| Crystal | Symmetry | System | Functional | Result |
|---|---|---|---|---|
| Sr$_4$SnN$_4$ | P-1 | - | HSEsol | ΔE$_f$ -0.6 eV/atom |
| Ti$_2$Sn$_3$ | P4/m | - | DFT-r2SCAN | total magnetic moment per atom 0.0 μ_B/atom |
| Y$_2$CTe | R-3m | temperature: 300, mass of: Te, mass: 79.0 | Boltzmann equation in the hybrid HSE06, with Te's mass set to 79 | average fractional linewidth Γ/ω at T = 300 K from the HSE06 phonon BTE with a fictitious mass for one atomic species 2.30 %; relative coherence contribution to the lattice thermal conductivity at 300 K (BTE, HSE06, mass of one element modified) 2.41 %; 4ph share of the total scattering rate of heat-carrying phonons at 300 K (HSE06 phonon BTE, mass substitution on one element) 8.2 %; 50% heat accumulation mean free path Λ$_{50}$ at 300 K from the Boltzmann transport equation (HSE06, mass substitution on one element) 13.9 nm |
| Ga$_2$BiP | I-42d | (110) surface plane | r2SCAN+rVV10 | valence band maximum below the vacuum level 4.8 eV |